Computed values

r²SCAN+D3(BJ)-ATM run on Al3As3InP in Pmm2, uniaxially strained by -3% along [010], zero transverse strain finished: E_strain = 9.661 meV atom⁻¹, axial stress under uniaxial loading (tensile positive) = -4.532 GPa